DFT results

crystal, system, theory, remark, energy change on moving the solute from its most stable site in bulk Mo to this site (negative if bound) [eV]
O interstitial at the asymmetric Σ17 (1 5̄ 5)/(7̄ 1̄ 1) grain boundary in bcc Mo (misorientation 61.9°), "MLIP stability rank 57/60 (rank 1 most stable), solute coverage 0.71 atoms/nm²", RPBE, not checked against measurements, -0.45